| Crystal | Space group | System | Functional | Remark | Result |
|---|---|---|---|---|---|
| amorphous In-Ga-Zn oxide (In:Ga:Zn = 2:3:1) | - | O atom (bonded to 2 In and 2 Ga at 1.86 to 2.29 Å), defect-free, quenched sample 7 | r2SCAN with semicore states | such values missed their lab check; a learned potential made the glass | ¹⁷O QCC (C_Q) 3.44 MHz |
| anatase TiO2(001) with a terminal hydroxyl coverage of 4.7 OH/nm² | - | reaction O-H* + (O)2Ti(NMe2)2* → (O)3Ti(NMe2)* + HNMe2 (later ligand exchange; following O-H* + Ti(NMe2)4 → O-Ti(NMe2)3* + HNMe2 and then O-H* + O-Ti(NMe2)3* → (O)2Ti(NMe2)2* + HNMe2; the grafted Ti is bonded to two O of the surface), periodic surface cell, 1.28 nm² | rev-vdW-DF2//r2SCAN+rVV10 | not checked against measurements; other bonds change too; the proton has already passed before the step; the starting fragment isn't quite the equation's | energy of reaction to the separated products 0.67 eV; reaction energy ΔE before by-product desorption, products adsorbed -0.76 eV; desorption energy E_des (gaseous product) 1.43 eV |
| HfO2 | Pca21 | La on Hf's site next to La on Hf's site, in its lowest form at each charge | HSE06 | not checked against measurements | formation energy relative to the unstrained crystal at -1.5% hydrostatic volume strain, defect charge 0 565 meV; formation energy relative to the unstrained crystal at +1.5% hydrostatic volume strain, defect charge 0 -561 meV; formation energy at -2% (001) biaxial strain relative to the unstrained crystal, q = 0 986 meV; formation energy at +2% (001) biaxial strain relative to the unstrained crystal, q = 0 -968 meV; change in defect formation energy at -1% strain under uniaxial stress along [100], charge state 0 138 meV; change in defect formation energy at +1% strain under uniaxial stress along [100], charge state 0 -140 meV |
| interstitial hydrogen in amorphous indium gallium magnesium oxide (In:Ga:Mg = 1:1:1) | - | 154-atom model no. 5 | HSE06 + transition-state theory with r2SCAN prefactors | a learned potential made the glass; the activation energy is too high, to judge by measurements on In-Ga-Zn oxides | log₁₀(D / cm² s⁻¹) at 100 °C for E_F = E_CBM, including trapping at q = -1 -26.1; log₁₀(D / cm² s⁻¹) at 200 °C for E_F = E_CBM, including trapping at q = -1 -20.5; log₁₀(D / cm² s⁻¹) at 300 °C for E_F = E_CBM, including trapping at q = -1 -16.9; log₁₀(D / cm² s⁻¹) at 400 °C for E_F = E_CBM, including trapping at q = -1 -14.3 |
| breaking of the germanium–silicon bond of Ge(SiH3)2(OH)-SiH3, a cluster mimicking SiGe, by the F⁻ anion with the NH4⁺ cation in water | - | with 3 extra waters treated explicitly, 1 mol L⁻¹ preassembled etchant, direct pathway involving no adduct | ωB97M-V/SMD//B3LYP-D4 | this method missed its lab check; rough, as its top isn't a saddle; ωB97M-V's barriers for Ge and SiGe are far above those from measured etch rates | gas-phase electronic component of the free-energy barrier at 25 °C 135.4 kJ/mol; contribution of implicit solvation to the free energy of activation at 25 °C -40.5 kJ/mol; zero-point component ΔE_ZPE of the Gibbs activation energy at 25 °C 0.1 kJ/mol; ΔH‡_thermal (25 °C, excl. ZPE) 1.3 kJ/mol; entropic barrier −TΔS‡ at 25 °C 48.6 kJ/mol |
| Ga2O3 in the amorphous state | - | O atom (neighbours Ga at 1.81 Å (which has 4 O), Ga at 1.84 Å (4 O), Ga at 1.95 Å (4 O)), melt-quench model no. 7, without defects, 1 eV smearing, energy calibration from the experimental ZnO peak position | LAK with a full core hole on r2SCAN geometries | not checked against measurements; a learned potential made the glass | peak absorption cross section at the oxygen K edge (1st peak out of 3) 1.05 Mb; absolute height of the 2nd of 3 peaks in the oxygen K-edge absorption spectrum 1.13 Mb; O K-edge NEXAFS cross section at the 3rd of 3 maxima 0.97 Mb |
| single sodium adatom supported on monolayer ZrS2 in the 1T phase | - | - | PBEsol | the same calculation in r2SCAN+rVV10 missed its lab check on metal adatoms | energy of adsorption from the free atom (negative for stable adsorption) -2.634 eV |
| the reaction N(CH3)2* → CH3NCH2* + H* on Si-terminated NbSi2(10-12) precovered with 5.9 C per nm² | - | 1.53 nm² cell | optB88-vdW//rev-vdW-DF2 | the same calculation in rev-vdW-DF2 missed its lab check on clean surfaces' barriers; the layer has a lower arrangement that the search missed; the surface itself rearranges; counts from the reactant's rearranged layer; the top may be too high, as its layer is in a higher form than the reactant's; the search may have missed a lower arrangement of the layer; the layer is metastable; a lower path, on which other bonds change too, may exist; the barrier may be too low, as DFT didn't follow the whole path | E_TS(covered) − E_TS(clean), both relative to the gas phase 0.52 eV |